DFT results

Crystal  Symmetry  Case  Theory  Remark  Surface energy [J/m2]
tetragonal TiRh  -  (110) surface plane  r2SCAN  -  2.1
Ti₂Mn₃Ge  P6₃/mmc  (101̄3) surface plane  r2SCAN  -  1.9
Cu₂VO₅  Pnnm  (210) surface plane  r2SCAN  may be polar  0.6
LaTh2Si6  I41/amd  (114) surface  r2SCAN  -  0.9
BiInTe  Pnma  (201) surface plane  r²SCAN+rVV10  may be polar  0.5
Dy₃Ir₇B₂  R3̄m  (011̄5) surface plane  r2SCAN  -  2.1
epsilon-iron monosilicide  -  (201) surface plane  r2SCAN  -  2.1
HfZr₂Rh₃  P3̄m1  (101̄0) surface plane  r2SCAN  -  1.7
Mg2Cd3TeS4  Cmc21  (010) surface  r2SCAN  -  0.4
KInO2  R-3m  (10-14) surface  r2SCAN  -  0.6
Na₂NiSe₂  Cmc2₁  (011) surface plane, spin-unpolarized  r2SCAN  may be polar  0.5
RbCuZrS3  Cmcm  (011) surface  r2SCAN  -  0.5
Ti₅TaCo₄  P4/mmm  (111) surface plane  r2SCAN  -  2.4
HfO2  P42/nmc  (103) surface  r²SCAN+rVV10  -  1.6
YNi4As2  P42/mnm  (210) surface, no spin  r2SCAN  -  1.5
PbMgO3  R-3  (0001) surface  r2SCAN  -  1.1